Computed values

AlN:Sc (16.7 cat%), layered hexagonal structure with the layers fixed flat, no applied stress, one SQS realization with cell contents Al40Sc8N48 by PBEsol (remark: not checked against measurements) => E − Ewz 105.3 meV per formula unit
isolated K adatom on free-standing graphene containing a Stone-Wales defect by HSE06+rVV10 on r2SCAN+rVV10 geometries (remark: the same calculation in r2SCAN+rVV10 missed its lab check) => maximum binding energy over all sites, relative to the free atom (positive = bound) 1.71 eV, transition-state energy relative to the isolated atom, for passage through the sheet 10.64 eV, energy at the most stable site relative to an adatom on the pristine sheet -0.37 eV, energy at the through-sheet saddle point with respect to an adatom on the defect-free sheet 11.98 eV
β-Si3N4(0001) with 6.0 OH and 6.0 NH per nm², carrying the product of O-H* + MoOF4 → O-MoOF3* + HF, reaction MoOF3* + H2 → MoHOF2* + HF, at a gas pressure of 10 Pa, in a 1.50 nm² simulation cell by transition-state theory on rev-vdW-DF2//r2SCAN+rVV10 (remark: not checked against measurements; the precursor's own reaction is doubtful; the slab has a lower form) => Arrhenius parameter Ea for the rate constant from the adsorbed state at 250 °C 1.50 eV, decadic logarithm of the rate coefficient in s⁻¹ for reaction out of the adsorbed state at 250 °C -3.7, log10 of the rate constant of the reverse reaction in s⁻¹ at 250 °C 7.6, Arrhenius-form activation energy for release of the gaseous product from the surface at 250 °C 0.57 eV, base-10 logarithm of the product desorption rate constant in s⁻¹ at 250 °C 10.9, log10 of the fraction of impinging molecules that react at 250 °C -17.0
polar orthorhombic (Pca21) HfO2 with Ca on 3.12% of the cation sites and compensating vacancies on 1.56% of the O sites, +3% biaxial strain relative to the polar phase's (001) plane, lowest-energy orientation for this phase, one Hf31CaO63 SQS cell by r2SCAN+rVV10 => V/N_cation 34.42 Å^3, in-plane film stress, averaged over the two in-plane directions (tensile > 0) 8.6 GPa